compound & space group & case & theory & remark & result \\
\hline
RbAgF$_2$ & R$\bar{3}$m, No. 166 & (10$\bar{1}$0) surface, 3.5 Å film & DFT-HSE06 & - & electron affinity 2.31 eV \\
Ba2TbSbO6 & Fm-3m & (110) surface, 6.0 Å film & DFT-PBEsol & - & maximum site-projected spin moment 5.699 μ_B \\
Ti$_2$CF$_2$ & - & neutral V$_{\mathrm{C}}$ center in a sheet, 45-atom cell & DFT-r2SCAN & - & thickness excluding van der Waals radii 4.780 Å; average outward displacement of the defect's nearest neighbors 0.025 Å; maximum atomic displacement in the host lattice 0.044 Å \\
Al2TeSSe & Cc & - & WC & - & Al$_2$S$_2$Se–Al$_2$Te$_2$Se mixing energy (I41md endmembers as reference) -4.183 meV atom⁻¹ \\
Y$_2$Pd$_3$Pt$_3$Si & P1, No. 1 & - & DFT-PBEsol & - & cell volume per atom 17.2 Å3/atom \\
MgZn4S4Te & R3m & - & PET-MAD-S 1.6 (machine-learned potential) & without LO-TO splitting & highest-frequency Γ mode without LO–TO splitting 385 1/cm \\
In$_4$GaAsSb$_4$ & R3m, No. 160 & (11$\bar{2}$0) surface, 6.7 Å film & DFT-r2SCAN & - & ionisation energy 4.88 eV \\
Ba4RhO & P2/m & neutral Rh interstitial, 24-atom cell, from the pure elements & DFT-HSE06 & doubtful: it includes the strain energy of another functional's geometry & energy of formation -0.30 eV \\
MgIn$_2$Ga$_2$ & P4/mbm, No. 127 & (1 0 0) surface, 3.6 Å film & DFT-HSE06 & doubtful: it includes the strain energy of another functional's geometry & surface energy σ 0.65 J/m2 \\
Pt$_2$CuZn & R$\bar{3}$m, No. 166 & - & MACE-MPA-0 (machine-learned potential) & - & ΔH$_f$ -0.30 eV per atom \\
Ni$_3$CuAl$_6$ & P3m1, No. 156 & Au$_{\mathrm{Cu}}$ center, 1 in 4 & MGGAC & - & density of states within about 0.4 eV of the Fermi energy 0.215 states/eV per atom \\
AgSbS$_2$ & P2/c, No. 13 & (0 1 0) surface, 11.4 Å film & DFT (LDA) & doubtful: it includes the strain energy of another functional's geometry & surface energy σ 0.31 J/m2 \\
Sc$_3$MnCu$_2$Pb$_3$ & Amm2, No. 38 & - & PET-OMat-S (machine-learned potential) & - & Debye temperature from elastic constants 217.1 K \\
BeCd$_3$Zn$_2$Te$_6$ & P1, No. 1 & neutral Cd$_{\mathrm{Te}}$ center (site 4 of 6), 24-atom cell, from the pure elements & DFT-r2SCAN & doubtful: it includes the strain energy of another functional's geometry & energy of formation 3.27 eV \\
Hf2Rh & Fd-3m & Nb substituting for Hf (6-fold site), 1 in 16 & HSE12s & - & density of states within about 0.4 eV of the Fermi energy 0.668 states/eV per atom \\
V2W2BC3 & Cm & - & DFT-PBEsol & - & ΔH$_f$ 0.00 eV per atom \\
NiSn$_2$ & Fm$\bar{3}$m, No. 225 & neutral V$_{\mathrm{Sn}}$ center, 24-atom cell, Ni-rich & DFT-PBEsol & doubtful & energy of formation 0.97 eV \\
Hg$_2$ZnO$_3$ & Cmc2$_1$, No. 36 & (1 0 0) surface, 15.8 Å film & DFT-HSE06 & - & ionisation energy 5.80 eV \\
SrCuF$_4$ & I4/mcm, No. 140 & S$_{\mathrm{F}}$ center, 1 in 16 & r2SCAN+D3(BJ) & - & cell spin magnetic moment 3 μ_B; maximum site-projected spin moment 0.937 μ_B \\
Fr$_2$PdH$_6$ & Fm$\bar{3}$m, No. 225 & neutral H$_{\mathrm{i}}$ center, 36-atom cell & DFT-r2SCAN & doubtful: two programs disagree under PBEsol & maximum site-projected spin moment 0.848 μ_B \\
Mg4ZnSn3 & P4/mmm & (110) surface, 11.3 Å film & N12 & - & density of states within about 0.2 eV of the Fermi energy 0.404 states/eV per atom \\
Cd3Hg2S2Te3 & Cm & - & DFT-HSE06 & - & calculated E$_g$ 0.60 eV \\
In$_7$N$_3$P$_3$As & Cm, No. 8 & - & DFT-PBEsol & - & density of states within about 0.4 eV of the Fermi energy 0.051 states/eV per atom; VRH shear modulus G 34.90 GPa; E$_{Hill}$ 92.10 GPa; Poisson's ratio (Voigt–Reuss–Hill average) 0.319; Vickers hardness (empirical model) 5.270 GPa \\
U2RhC2 & I4/mmm & (001) surface, 6.2 Å film & optB86b-vdW & - & density of states within about 0.2 eV of the Fermi energy 1.827 states/eV per atom; spin polarization near E$_F$ 68.08 %; maximum site-projected spin moment 1.183 μ_B \\
CsVI$_3$ & P6$_3$/mmc, No. 194 & (10$\bar{1}$0) surface, 20.7 Å film & DFT-r2SCAN & not the ground state & electron affinity 2.26 eV \\
Hf$_2$Pt$_9$In & P4/mmm, No. 123 & - & DFT-PBEsol & - & cell volume per atom 15.8 Å3/atom \\
TaNb$_2$Mn$_3$ & P4/mmm, No. 123 & (1 1 0) surface, 8.6 Å film & DFT-PBEsol & - & surface energy σ 2.97 J/m2 \\
AlN & F-43m & Mn substituting for Al, 1 in 27 & DFT-r2SCAN & - & cell spin magnetic moment 4 μ_B; maximum site-projected spin moment 3.386 μ_B \\
La6BiSe5 & C2/m & (010) surface, 6.5 Å film & DFT-PBEsol & - & density of states within about 0.2 eV of the Fermi energy 0.525 states/eV per atom \\
Sc$_4$CSe$_3$ & I4/mmm, No. 139 & - & PET-OMat-S (machine-learned potential) & - & B$_0$ 83 GPa \\
TaIr & Pmma, No. 51 & Pt$_{\mathrm{Ta}}$ center (site 2 of 2), 1 in 12 & DFT-r2SCAN & - & density of states within about 0.4 eV of the Fermi energy 0.656 states/eV per atom \\
NbMoS$_3$Se & P1, No. 1 & Sb$_{\mathrm{Se}}$ center, 1 in 6 & rVV10 & - & ΔE$_{sub}$ 1.49 eV \\